DFT results

Q: What does DFT (r2SCAN) give for Pd5InP (P4/mmm)?
A: The reaction exothermicity with solid sulfur is 0.46 eV per atom.